DFT results

HfW2ZrSi4 (Pmm2) (at a pressure of 4 GPa) was studied in rev-vdW-DF2, where its DOS near EF (about ±0.2 eV) equals 0.383 states/eV per atom.
HgPbO3 (R32) (+2% biaxial strain in the (0001) plane, other dimensions held) was studied in r2SCAN (remark: doubtful), where its DOS near EF (about ±0.2 eV) equals 0.096 states/eV per atom.
Within LDA (VWN), WTaSe4 (P-6m2) is found to have a DOS near EF (about ±0.2 eV) of 0.424 states/eV per atom.
Within PBEsol, Ag (R-3m) is found to have a DOS near EF (about ±0.2 eV) of 0.276 states/eV per atom and a mean Fermi speed of 12.94 10⁵ m/s.
AlCo (R-3m) was studied in LDA, where its DOS near EF (about ±0.2 eV) equals 0.991 states/eV per atom, its mean Fermi speed equals 3.391 10⁵ m/s and its highest spin moment of any atom equals 0.000 Bohr magnetons.
fluorite-type CoSi2 (Fm-3m) (at 4 GPa) was studied in PBE, where its DOS near EF (about ±0.2 eV) equals 0.332 states/eV per atom and its mean Fermi speed equals 7.611 10⁵ m/s.
Within r2SCAN, Cu3Au-type Ir3Nb is found to have a DOS near EF (about ±0.2 eV) of 0.344 states/eV per atom, a mean Fermi speed of 6.560 10⁵ m/s, a polycrystalline shear modulus in the Voigt-Reuss-Hill approximation of 219.4 GPa, a Hill-averaged Young's modulus of 541.4 GPa, an elastic stiffness constant C11 of 560.4 GPa and an elastic stiffness constant C12 of 227.8 GPa.
InTiO3 (R3c) was studied in revPBE, where its DOS near EF (about ±0.2 eV) equals 0.576 states/eV per atom.
A nanosheet of FeS was studied in r2SCAN, where its DOS near EF (about ±0.2 eV) equals 0.436 states/eV per atom.
Within PBEsol, GeSi4C (P3m1) (+2% (0001) biaxial strain, out-of-plane dimension fixed) is found to have a DOS near EF (about ±0.2 eV) of 0.120 states/eV per atom and an average in-plane normal stress (+ tensile, − compressive) of 3.975 GPa.
Within PBEsol, BiMg (P-6m2) (-2% (0001) biaxial strain) is found to have a DOS near EF (about ±0.2 eV) of 0.515 states/eV per atom, a mean Fermi speed of 10.63 10⁵ m/s and an average in-plane normal stress (+ tensile, − compressive) of -1.026 GPa.
Within PBE, WMoIrPt (Pmm2) (+2% uniaxial strain along [001]) is found to have a DOS near EF (about ±0.2 eV) of 0.527 states/eV per atom, a mean Fermi speed of 5.196 10⁵ m/s and a tension-positive uniaxial stress of 8.469 GPa.
Within r2SCAN, NiPtFeMn (Cmmm) (at a pressure of 1.5 GPa) is found to have a DOS near EF (about ±0.2 eV) of 0.690 states/eV per atom, a spin polarisation in the vicinity of the Fermi level of 4.15 % and a highest spin moment of any atom of 2.921 Bohr magnetons.
MoIrO5 (Amm2) (-1.2% (001) biaxial strain) was studied in LDA, where its DOS near EF (about ±0.2 eV) equals 0.256 states/eV per atom, its strain energy Es equals 7.259 meV atom⁻¹ and its average in-plane normal stress (+ tensile, − compressive) equals -7.910 GPa.
Within rev-vdW-DF2, ReMoS4 (P-6m2) is found to have a DOS near EF (about ±0.2 eV) of 0.566 states/eV per atom, a spin polarisation in the vicinity of the Fermi level of 11.68 % and a highest spin moment of any atom of 0.327 Bohr magnetons.
IrTiSi2 (P21/m) (+2% (001) biaxial strain) was studied in PBEsol, where its DOS near EF (about ±0.2 eV) equals 0.521 states/eV per atom, its strain energy Es equals 8.693 meV atom⁻¹ and its average in-plane normal stress (+ tensile, − compressive) equals 5.145 GPa.
Al5CuNi4 (P-6m2) was studied in LDA, where its DOS near EF (about ±0.2 eV) equals 0.376 states/eV per atom.
Ag4SbAs (P4mm) (uniaxially strained by -1.5% along [100]) was studied in r2SCAN, where its DOS near EF (about ±0.2 eV) equals 0.409 states/eV per atom.
Pt6FeMn (P4/mmm) was studied in WC, where its DOS near EF (about ±0.2 eV) equals 0.810 states/eV per atom, its spin polarisation in the vicinity of the Fermi level equals 4.49 % and its highest spin moment of any atom equals 3.969 Bohr magnetons.
Within PBEsol, TaZrNbSe6 (P3m1) is found to have a DOS near EF (about ±0.2 eV) of 0.394 states/eV per atom.
Within LDA, BVCSi (R3m) (on the lattice of BVCGe) (remark: doubtful: the average over energy may be far from the value at the Fermi level itself, and can even change the other way) is found to have a DOS near EF (about ±0.2 eV) of 0.516 states/eV per atom.
AgCaGe (P-62m) (+1% (0001) biaxial strain) was studied in vdW-DF-C09, where its DOS near EF (about ±0.2 eV) equals 0.562 states/eV per atom, its strain energy Es equals 1.835 meV atom⁻¹ and its average in-plane normal stress (+ tensile, − compressive) equals 1.096 GPa.
Within LDA, NbSe2 (P63/mmc) is found to have a DOS near EF (about ±0.2 eV) of 0.858 states/eV per atom.
Within WC, Hf6BSn2 (P-62m) is found to have a DOS near EF (about ±0.2 eV) of 0.477 states/eV per atom.